Calculated properties

| crystal | system | theory | remark | quadrupole coupling C_Q of ¹⁷O [MHz] |
|---|---|---|---|---|
| a-InGaZnO4 | O atom (bonded to 3 In and 1 Zn; 3.19 Å from the defect) at interstitial H (charge -1; as a hydroxyl; nearest metals Zn at 2.4 Å, Zn at 2.4 Å, Zn at 2.4 Å, Zn at 2.9 Å and Zn at 3.0 Å) | LAK on r2SCAN geometries | such values missed their lab check; a learned potential made the glass; metals trap two of the electrons, and in HSE06 such forms are almost never as stable as charge +1; includes a lasting rearrangement of the glass; the sign means little, as η is near 1 | 2.73 |